Simulation summary

- AuPdRbCl4 (P-1): r2SCAN computed bandgap 1.37 eV
- BiLaBa2O6 (R-3): HSE06+D3 computed bandgap 3.94 eV; vs experimental value: BiLaBa2O6 (monoclinic double perovskite, C2/m): optical gap 1.77 eV (powder, diffuse reflectance)
- copper titanate (P4/nmm): HSE06 computed bandgap 1.81 eV
- RhMnMg2 (Fm-3m): r2SCAN computed bandgap 0.00 eV
- NaRbO (P4/nmm): an optimally tuned hybrid with spin-orbit coupling computed bandgap 4.68 eV
- Rb4PtC16Cl6 (Cm): r2SCAN+rVV10 computed bandgap 0.07 eV
- cesium magnesium fluoride (P6_3/mmc): r2SCAN0 computed bandgap 10.33 eV
- SrPb2P2 (P63/mmc): HSE06 computed bandgap 0.62 eV
- monoclinic perovskite NiPrO3: HSE06 (remark: 4f levels left out) computed bandgap 2.28 eV
- TlKTe (P6_3/mmc): r2SCAN computed bandgap 0.26 eV
- Cu2KRbF6 (P4/m): HSE06 computed bandgap 4.67 eV
- Ti2O7S (P6_222): HSE06 computed bandgap 4.46 eV